DFT results

Compound  Case  Functional  Remark  Result
gaseous ZnHI  name: hydridoiodozinc  r2SCAN-D4//ωB97X-D3(BJ)  not checked against measurements  vertical ionization potential 9.75 eV; adiabatic IP 9.62 eV; adiabatic electron affinity 0.61 eV
gaseous PbOCl2  name: dichlorooxolead  ωB97M-V//ωB97X-D3(BJ)  not checked against measurements  vertical ionization potential 10.22 eV; adiabatic IP 9.83 eV; vertical first electron affinity 2.50 eV; adiabatic electron affinity 4.08 eV
gaseous TiCl3Br  name: bromotrichlorotitanium  B2GP-PLYP-D3(BJ)//ωB97X-D3(BJ)  -  vertical ionization potential 11.07 eV
gaseous BaCl2  name: barium dichloride  ωB97M-V//ωB97X-D3(BJ)  not checked against measurements  vertical ionization potential 10.05 eV; adiabatic IP 8.90 eV; vertical first electron affinity 0.73 eV; adiabatic electron affinity 0.85 eV; first VDE of the corresponding monoanion 0.88 eV
gaseous SiMeBr  name: bromo(methyl)silicon  PBE0-D3(BJ)//ωB97X-D3(BJ)  not checked against measurements  vertical ionization potential 8.72 eV; adiabatic IP 8.30 eV; vertical first electron affinity 0.90 eV; adiabatic electron affinity 1.09 eV; first VDE of the corresponding monoanion 1.24 eV
gaseous ScF2  name: scandium difluoride  r2SCAN-D4//ωB97X-D3(BJ)  not checked against measurements  vertical ionization potential 7.07 eV; vertical first electron affinity 0.88 eV; adiabatic electron affinity 0.90 eV; first VDE of the corresponding monoanion 0.95 eV
gaseous SiFClI  name: chlorofluoroiodosilyl radical  CCSD(T)//ωB97X-D3(BJ)  not checked against measurements  vertical ionization potential 8.86 eV; vertical first electron affinity 1.99 eV; adiabatic electron affinity 2.98 eV; first VDE of the corresponding monoanion 3.64 eV
gaseous IrO2I  name: iododioxoiridium  r2SCAN-D4//ωB97X-D3(BJ)  not checked against measurements  vertical ionization potential 9.46 eV; adiabatic IP 9.42 eV; adiabatic electron affinity 2.47 eV
gaseous BF3(OH2)  name: aquatrifluoroboron  ωB97M-V//ωB97X-D3(BJ)  not checked against measurements; unsure, as CCSD(T) disagrees  vertical ionization potential 13.96 eV
gaseous ZnMeEt  name: ethyl(methyl)zinc  ωB97M-V//ωB97X-D3(BJ)  -  vertical ionization potential 9.02 eV
gaseous AsF2Cl  name: chlorodifluoroarsine  PBE0-D3(BJ)//ωB97X-D3(BJ)  -  vertical ionization potential 11.69 eV
gaseous InEt(hmds)  name: (bis(trimethylsilyl)amido)(ethyl)indium  ωB97M-V//ωB97X-D3(BJ)  not checked against measurements  vertical ionization potential 6.78 eV; adiabatic IP 5.61 eV; vertical first electron affinity 1.24 eV; adiabatic electron affinity 1.90 eV; first VDE of the corresponding monoanion 2.30 eV